DFT results

HISS gives an N dangling bond (backed by two Si) with S in place of the N near the interface of SiO2 on Si3N4 (a-Si3N4 side of interface 1, d = 4.4 Å) (remark: one site in one model; a metastable level in HSE06; the glass itself may hold the carrier; the same calculation in HSE06 missed its lab check) a transition level above valence band of amorphous Si3N4 (+2/+1) of 0.50 eV and a transition level above valence band of amorphous Si3N4 (+1/0) of 0.70 eV.